Calculated properties

Calculations on the reaction O-Mo(NtBu)2(NMe2)* + H2O → O-Mo(NtBu)2(OH)* + HNMe2 (co-reactant's ligand exchange; following O-H* + Mo(NtBu)2(NMe2)2 → O-Mo(NtBu)2(NMe2)* + HNMe2; the grafted Mo is bonded to one O of the surface) on α-cristobalite SiO<sub>2</sub>(101) surface with a single-silanol density of 4.9 nm⁻² (surface cell area 1.63 nm²) with transition-state theory on rev-vdW-DF2//r2SCAN+rVV10 (remark: r2SCAN+rVV10 missed its lab check on barriers; the products lie above the transition state) yield a log10 of the rate of crossing the barrier in s⁻¹ (from the gas at 1 Torr, per free site, 100 °C) of 3.6, a log10 of the rate of crossing the barrier in s⁻¹ (from the gas at 1 Torr, per free site, 200 °C) of 3.0, a log10 of the rate of crossing the barrier in s⁻¹ (from the gas at 1 Torr, per free site, 300 °C) of 2.7, a log10 of the rate of crossing the barrier in s⁻¹ (from the gas at 1 Torr, per free site, 400 °C) of 2.5, a log10 of the rate constant of crossing the barrier in s⁻¹ (from the adsorbed state, 100 °C) of 6.0 and a log10 of the rate constant of crossing the barrier in s⁻¹ (from the adsorbed state, 200 °C) of 7.2.
With detailed balance with unit sticking on r2SCAN+rVV10//rev-vdW-DF2, we obtain for CH3Cl adsorbed on Co(0001) (remark: the same calculation in rev-vdW-DF2 missed its lab check on binding energies) a log10 of the desorption rate constant in s⁻¹ (200 °C) of 9.5, a log10 of the desorption rate constant in s⁻¹ (300 °C) of 10.4 and a log10 of the desorption rate constant in s⁻¹ (400 °C) of 10.9.
Calculations on P<sub>Ga</sub> in α-Ga<sub>2</sub>O<sub>3</sub> (charge state 0, 1×10²⁰ defects per cm³) with PBEsol (partly with r2SCAN force constants) + T-matrix and Boltzmann transport (remark: the same calculation in r2SCAN missed its lab check) yield a lattice thermal conductivity at 300 K (perpendicular to c) of 13.4 W/(m K) and a lattice thermal conductivity at 300 K (along c) of 13.5 W/(m K).
With LC-ωPBE-D3(BJ)/SMD//B3LYP-D4, we obtain for Si–Si bond cleavage by water in the Si cluster model Si(SiH<sub>3</sub>)<sub>2</sub>(OH)-SiH<sub>3</sub> in the aqueous phase (4 additional explicit water molecules, pure water, associative mechanism) (remark: this method missed its lab check; the change with temperature is unreliable) a log10 of the Eyring rate per bond in s⁻¹ (80 °C, in pure water) of -5.5 and a log10 of the Eyring rate per bond in s⁻¹ (160 °C, in pure water) of -3.8.
Calculations on O⁺ fragment ion production via e⁻ + AlOI → AlI + O⁺ + 2e⁻ in the gas phase with ωB97M-V//ωB97X-D3(BJ) (remark: not checked against measurements) yield a thermochemical threshold energy at 0 K of 18.07 eV.
Calculations on the amorphous oxide of In and Zn in the atomic ratio 1:1 (no defects introduced) with LAK on r2SCAN geometries (remark: such values missed their lab check; a learned potential made the glass) yield a mean size of the quadrupole coupling C_Q of ⁶⁷Zn (highest of 4 quenched samples) of 23.0 MHz and a scatter (1σ) of the mean size of the quadrupole coupling C_Q of ⁶⁷Zn (over 4 quenched samples) of 1.7 MHz.
Calculations on antipolar orthorhombic (Pbca) Hf0.5Zr0.5O2 with Sc on 6.25% of the cation sites and compensating vacancies on 1.56% of the O sites (clamped to the polar phase's (111) plane at +2% biaxial strain, in its own lowest orientation, one quasi-random Hf15Zr15Sc2O63 cell) with DFT (PBEsol) (remark: not checked against measurements) yield an energy relative to the polar Pca21 film of -4.8 meV per formula unit.
With r2SCAN meta-GGA, we obtain for In on Cu's site at the coherent twin boundary on (111) in Cu in Fm-3m (remark: this method missed its lab check) a change in the fault energy per 1% of sites (estimated for a dilute random solution) of -2.3 mJ/m².
Calculations on h-BN-like bulk Al<sub>0.75</sub>Sc<sub>0.25</sub>N (layers kept flat) with 12.5% of the cations replaced by Mg and 4.17% of the N atoms removed for charge compensation (zero pressure, one Al<sub>30</sub>Sc<sub>12</sub>Mg<sub>6</sub>N<sub>46</sub> SQS) with r2SCAN+rVV10 (remark: not checked against measurements) yield a lattice constant a of 3.433 Å and a lattice constant c of 4.274 Å.
Calculations on layered hexagonal AlN co-doped with 4.17 cat% Zn and 2.08 cat% Ta, held flat (zero pressure, one Al<sub>45</sub>Zn<sub>2</sub>TaN<sub>48</sub> SQS) with r2SCAN meta-GGA (remark: not checked against measurements) yield a lattice constant a of 3.304 Å and a lattice constant c of 4.180 Å.
Calculations on an O atom (bonded to 1 In, 2 Ga and 1 Zn at 1.85 to 2.39 Å) in amorphous InGaZnO4 of low density (5.24 g/cm³) (defect-free, quenched sample 2) with r2SCAN with semicore states (remark: such values missed their lab check; a learned potential made the glass; the sign means little, as η is near 1) yield a quadrupole coupling C_Q of ¹⁷O of 4.25 MHz.
Calculations on orthorhombic Pca2_1 ZrO<sub>2</sub> with Al and Ga on 6.25% and 6.25% of the cation sites and compensating V_O on 3.12% of the O sites (zero pressure, one Zr<sub>28</sub>Al<sub>2</sub>Ga<sub>2</sub>O<sub>62</sub> SQS) with r2SCAN+rVV10 (remark: the polar phase is strongly distorted) yield a density of 5.783 g/cm³ and an effective polar phonon frequency of 278 cm-1.